## gas-phase reaction CdMe2 → CdMe + Me
PBE0-D3(BJ) results
r(Cd-C), leaving ligand, reactant geometry: 2.111 Å
sum of Wiberg-Mayer bond orders to the leaving ligand: 0.56
relaxed force constant of the dissociating bond: 196 N/m
q_Bader(leaving ligand) in the reactant: -0.37 e
vertical bond dissociation energy, electronic energy only: 307 kJ/mol